Calculated properties

Compound & Space group & Case & Method & Remark & Result \\
\hline
monoclinic ZrO2 & #14 & O_i–O_i complex, charge +1, at a 3-fold site of O, C1 symmetry, local vibrational mode: the 2nd highest of 2, mainly a stretch of O-O & r2SCAN & its lab check passed, but had no case like this & harmonic wavenumber 927 1/cm; vibrational frequency in the harmonic approximation with both oxygen atoms of the defect as oxygen-18 rather than oxygen-16 901 1/cm; harmonic vibrational frequency with one ¹⁶O atom 1.47 Å from the defect's O replaced by ¹⁸O 902 1/cm \\
MgO & - & Sc_Mg–B_Mg complex, charge +1, Cs symmetry, local vibrational mode: the highest of 3 & HSE06 at r2SCAN's lattice & its lab check passed, but had no case like this & harmonic wavenumber 800 1/cm \\
Ru(0001), with a quarter layer of O in hcp hollows (2×2) & - & band of the C-H stretch of CH3 bonded to Al and Ru (the higher in wavenumber of 2 such; one mode per cell) at the reacting site after the step AlMe3 → AlMe2* + Me*, 1.0 nm² cell & rev-vdW-DF2 & such values missed their lab check in r2SCAN+rVV10; the product may have lower forms & harmonic wavenumber 2911 1/cm \\
bare Mo(110) & - & band of the C-C stretch of CH3 bonded to C (mixed with the C-C stretch of C bonded to three C and Ru; the lower in wavenumber of 2 such; one mode per cell) at the reacting site after the step Ru(dmbd)(CO)3 → Ru(dmbd)(CO)2* + CO* (dmbd = 2,3-dimethylbutadiene), 1.1 nm² cell & rev-vdW-DF2 & such values missed their lab check in r2SCAN+rVV10; the product may have lower forms & harmonic wavenumber 711 1/cm \\
OH-terminated α-cristobalite SiO2(101) with 4.9 single Si-OH groups per nm² & - & band of the O-H stretch of weakly hydrogen-bonded OH bonded to Si (the lower in wavenumber of 2 such; 2 modes per cell) at the reacting site after the step O-H* + RuCpEt(CO)2 → O-Ru(C5H5)(CO)2* + C2H6, 1.6 nm² cell & PBEsol & such values missed their lab check in r2SCAN+rVV10; the product may have lower forms & mean harmonic wavenumber weighted by IR intensity 3590 1/cm \\
hydroxylated hexagonal La2O3(0001) surface with 10.0 OH/nm² & - & band of the Hf-O stretch of O bonded to Hf and three La (mixed with the La-O stretch of O bonded to Hf and three La; one mode per cell) at the reacting site before the step O-H* + O-HfCl3* → (O)2HfCl2* + HCl (earlier: HfCl4 binds at O-H and loses Cl as HCl), 1.2 nm² cell & PBEsol & such values missed their lab check in r2SCAN+rVV10; one of several forms of this termination & harmonic wavenumber 637 1/cm \\
bare (0001) surface of α-Al2O3 & - & band of the torsion of CH3 bonded to Si (the lower in wavenumber of 2 such; one mode per cell) at the reacting site after the step SiMe3Cl → SiMe3* + Cl*, 1.4 nm² cell & r2SCAN+rVV10 & such values missed their lab check in r2SCAN+rVV10; other bonds also changed, which the equation doesn't show; the product may have lower forms & harmonic wavenumber 315 1/cm; harmonic frequency of the deuterated isotopologue (D replacing H) 225 1/cm \\
rutile SnO2 & P42/mnm & N on O's site next to Ta on Sn's site, charge 0, Cs symmetry, local vibrational mode: the only one & RPBE at r2SCAN's lattice & its lab check passed, but had no case like this & harmonic wavenumber 897 1/cm \\